{"compound": "orthorhombic CdSnGeO4", "space_group": "No. 26", "system": "substitutional Al impurity at the Ge site, substitution level 1/4", "method": "DFT-PBEsol", "energy of substitution [eV]": -3.02}
{"compound": "hexagonal ScZrCu4Ga2 intermetallic", "space_group": "No. 187", "system": "(11-20) surface plane, d_slab = 10.4 Å", "method": "DFT-HSE06", "work function φ [eV]": 4.39}
{"compound": "InSb3Se6", "space_group": "P21/m", "system": "(010) surface, 8.2 Å film", "method": "DFT (LDA)", "calculated minimum vertical band gap [eV]": 1.023}
{"compound": "monoclinic barium scandium gold selenide (BaScAuSe3)", "space_group": "No. 11", "system": "(010) surface plane, d_slab = 8.1 Å", "method": "r²SCAN+SOC", "electron affinity [eV]": 3.06}
{"compound": "NbMoN", "space_group": "P3m1", "system": "(11-20) surface, 4.6 Å film", "method": "WC", "work function φ [eV]": 3.41}
{"compound": "tetragonal Ti3Pd5 intermetallic", "space_group": "No. 123", "system": "substitutional Pb impurity at the Ti site (next to 10 Pd and 4 Ti), substitution level 1/12", "method": "r²SCAN+rVV10+SOC", "electronic density of states near the Fermi level (within about 0.4 eV) [states/eV per atom]": 0.729}
{"compound": "tetragonal FePt2Ni intermetallic", "space_group": "No. 123", "experiment": "a = 3.871, c = 3.635 Å (ferronickelplatinum)", "method": "DFT-r2SCAN", "lattice parameter along the a axis [Å]": 3.857, "c [Å]": 3.638}
{"compound": "cubic gadolinium copper antimonide (Gd3Cu3Sb4)", "space_group": "No. 220", "system": "neutral Sb-on-Cu antisite defect, supercell size: 40 atoms", "method": "r²SCAN50", "highest spin moment of any atom [Bohr magnetons]": 7.108}
{"compound": "monoclinic lead cadmium sulfide (Pb5CdS6)", "space_group": "No. 12", "system": "substitutional In impurity at the Pb site (site 3 of 3), substitution level 1/15", "method": "r²SCAN+SOC", "remark": "doubtful: it includes the strain energy of another functional's geometry", "energy of substitution [eV]": 0.20}
{"compound": "orthorhombic MgCdZr6 intermetallic", "space_group": "No. 65", "method": "DFT-r2SCAN", "bulk modulus K [GPa]": 89}
{"compound": "tetragonal Na2LiPSe4", "space_group": "No. 82", "system": "(100) surface plane, d_slab = 10.7 Å", "method": "r²SCAN+D3(BJ)", "remark": "doubtful: it includes the strain energy of another functional's geometry", "surface formation energy [J m⁻²]": 0.34}
{"compound": "orthorhombic cesium gold zinc selenide (CsAuZnSe2)", "space_group": "No. 67", "method": "DFT-r2SCAN", "lattice parameter along the a axis [Å]": 6.335, "lattice constant b [Å]": 13.82, "c [Å]": 6.690}
{"compound": "cubic Au4Sn3 intermetallic", "space_group": "No. 220", "system": "substitutional Sb impurity at the Sn site, substitution level 1/12", "method": "DFT-r2SCAN", "lattice parameter along the a axis [Å]": 8.444, "average bond length at the dopant site (8 nearest neighbors) [Å]": 2.968, "relative change in mean atomic volume [%]": 0.305}
{"compound": "SrNi4O8", "space_group": "R-3m", "method": "DFT-PBEsol", "electronic density of states near the Fermi level (within about 0.4 eV) [states/eV per atom]": 0.645, "spin polarisation in the vicinity of the Fermi level [%]": 45.57, "highest spin moment of any atom [Bohr magnetons]": 0.990}
{"compound": "cubic Ca3Cu4Ga4 intermetallic", "space_group": "No. 217", "system": "(100) surface plane, d_slab = 11.2 Å", "method": "HISS", "work function φ [eV]": 4.27}
{"compound": "orthorhombic barium ruthenium oxide (BaRu2O6)", "space_group": "No. 55", "system": "(100) surface plane, d_slab = 6.0 Å", "method": "DFT-r2SCAN", "mean nearest-neighbor separation [Å]": 1.950, "extent of the slab's atomic coordinates along the surface normal [Å]": 4.802, "minimum atomic pair distance r_min [Å]": 1.810}
{"compound": "tetragonal NiCu2Al intermetallic", "space_group": "No. 119", "system": "neutral Al-on-Ni antisite defect, vs. pure elements, 32 atoms/cell", "method": "DFT-PBEsol", "formation energy [eV]": 0.47}
{"compound": "monoclinic Pd6Ag5Sn intermetallic", "space_group": "No. 10", "system": "neutral Ag-on-Pd antisite defect (next to 6 Ag, 4 Pd and 2 Sn), supercell size: 24 atoms", "method": "r²SCAN+SOC", "electronic density of states near the Fermi level (within about 0.4 eV) [states/eV per atom]": 0.260}
{"compound": "tetragonal HfZr2Pd intermetallic", "space_group": "No. 123", "system": "substitutional Ni impurity at the Pd site, substitution level 1/8", "method": "DFT-r2SCAN", "energy of substitution [eV]": 0.88}
{"compound": "MnCo2Ge", "space_group": "Fm-3m", "system": "Cr substituting for Mn, 25% Cr", "method": "HISS", "electronic density of states near the Fermi level (within about 0.4 eV) [states/eV per atom]": 0.560, "spin polarisation in the vicinity of the Fermi level [%]": -45.54, "net μ_spin per cell [Bohr magnetons]": 23.45, "highest spin moment of any atom [Bohr magnetons]": 3.791}
{"compound": "rhombohedral CdGaSbTe", "space_group": "No. 160", "system": "(11-20) surface plane, d_slab = 4.4 Å", "method": "DFT-PBEsol", "calculated band gap Eg [eV]": 1.52}
{"compound": "Fe3RhCo2", "space_group": "P4/mmm", "system": "(110) surface, 8.1 Å film", "method": "HISS", "calculated band gap Eg [eV]": 0.00}
{"compound": "rhombohedral Ca4Ag2Ga intermetallic", "space_group": "No. 166", "system": "(10-11) surface plane, d_slab = 4.4 Å", "method": "DFT-HSE06", "calculated band gap Eg [eV]": 0.00}
{"compound": "β-distrontium silicate", "space_group": "No. 14", "system": "substitutional Ga impurity at the Si site, substitution level 1/4", "method": "MACE-MPA-0 (machine-learned potential)", "energy of substitution [eV]": 5.11}
{"compound": "monoclinic vanadium tungsten germanide (VWGe4)", "space_group": "No. 12", "system": "(110) surface plane, d_slab = 6.1 Å", "method": "DFT-PBEsol", "electronic density of states near the Fermi level (within about 0.2 eV) [states/eV per atom]": 0.563}
{"compound": "tetragonal Ca4Cu intermetallic", "space_group": "No. 114", "method": "SevenNet-l3i5 (machine-learned potential)", "C44 [GPa]": 6.23, "ν_VRH": 0.321}
{"compound": "monoclinic barium gold arsenide (BaAu4As2)", "space_group": "No. 12", "system": "(100) surface plane, d_slab = 8.0 Å", "method": "DFT-HSE06", "electronic density of states near the Fermi level (within about 0.2 eV) [states/eV per atom]": 0.153}
{"compound": "Ag2GeS3", "space_group": "Cm", "system": "Te substituting for S (next to 2 Ag and 2 Ge), 1 in 18", "method": "DFT-HSE06", "lattice parameter along the a axis [Å]": 7.096, "lattice constant b [Å]": 11.99, "c [Å]": 6.530, "average bond length at the dopant site (4 nearest neighbors) [Å]": 2.707, "relative change in mean atomic volume [%]": 2.023}
{"compound": "rhombohedral Ru5Rh intermetallic", "space_group": "No. 155", "system": "(10-10) surface plane, d_slab = 4.0 Å", "method": "HISS", "calculated band gap Eg [eV]": 0.00}
{"compound": "LaPd8Ni4", "space_group": "I4/mmm", "method": "DFT-r2SCAN", "electronic density of states near the Fermi level (within about 0.4 eV) [states/eV per atom]": 0.886, "spin polarisation in the vicinity of the Fermi level [%]": -62.30, "highest spin moment of any atom [Bohr magnetons]": 0.969}
{"compound": "hexagonal RhAl3 intermetallic", "space_group": "No. 194", "system": "substitutional Ga impurity at the Al site (3-fold site), substitution level 1/24", "method": "PET-OMat-S (machine-learned potential)", "energy of substitution [eV]": 0.41}
{"compound": "La2IrPd", "space_group": "Amm2", "system": "(010) surface, 7.9 Å film", "method": "DFT-PBEsol", "work function φ [eV]": 2.80}